DFT results

compound	system	functional	remark	result
one Se atom on free-standing monolayer 1H-WSe2 with two Se vacancies, one in each face and as close as they can be	activated complex for permeation	r2SCAN+rVV10	bonds of the sheet break open; changing places with one of the sheet's atoms may be far easier; within the noise	3rd-highest guest vibrational wavenumber in the frozen-sheet harmonic approximation, imaginary as negative -69 cm-1
one CO2 molecule on freestanding h-BN monolayer with a 13-atom hole formed by removing the three rings about one B, its 9 dangling-bond rim atoms each capped by one H	activated complex for permeation	r2SCAN+rVV10	-	highest harmonic vibrational frequency of the guest (sheet fixed) 2412 cm-1; 2nd highest harmonic vibrational frequency of the guest (sheet fixed) 1356 cm-1; wavenumber of the guest's 3rd highest vibration in the harmonic approximation (sheet immobilized) 643 cm-1; 4th highest harmonic vibrational frequency of the guest with the sheet fixed 641 cm-1